Simulation summary

* K2SnSeTe (P21/m): DD-r²SCANH calculated E$_{gap}$ 1.6 eV
* Ni$_{6}$PdCo$_{5}$ (Cmmm): r²SCAN formation enthalpy 0.0 eV/atom
* Cd$_{2}$BaCs$_{2}$O$_{4}$ (C2/m), (010) face, 7.9 Å thick film: HSE06 surface energy γ 0.4 J m⁻²
* Mo$_{2}$W$_{4}$C$_{3}$ (Cm): PBEsol (remark: without LO-TO splitting) highest-frequency Γ mode without LO–TO splitting 741 cm^-1
* B$_{5}$N$_{4}$P (I$\bar{4}$m2): HSE06 average volume per atom 7 A^3/atom
* LaKGeS$_{4}$ (P2$_{1}$), $\mathrm{Vac_{S}}^{×}$ center (site 4 of 4), simulation box of 28 atoms: r²SCAN average outward relaxation of the first-neighbor shell around the defect -0.460 Å, max. displacement of host atoms 0.557 Å
* SnSc$_{3}$O (P4/mbm): r²SCAN formation enthalpy -1.7 eV/atom
* Ta$_{5}$B$_{2}$Si (Fmmm), $\mathrm{Ge_{Si}}$ center, on 1 of 4 sublattice sites: HSE06 near-Fermi-level density of states (DOS, window half-width ≈ 0.4 eV) 0.248 states/eV per atom
* Ba2CN2Br2 (C2/m), (010) surface, 6.9 Å film: HSEsol (remark: doubtful: it includes the strain energy of another functional's geometry) surface energy γ 0.4 J m⁻²
* Si$_{4}$C (Imm2), $\mathrm{As_{Si}}$ center (site 2 of 5), on 1 of 40 sublattice sites: LDA (remark: doubtful: it includes the strain energy of another functional's geometry) substitution energy 1.4 eV
* AlPd$_{2}$LaMg (P4/nmm), (100) face, 8.5 Å thick film: MVS WF 3.6 eV
* CV$_{2}$ (Pbcn), (110) face, 10.6 Å thick film: LDA WF 3.4 eV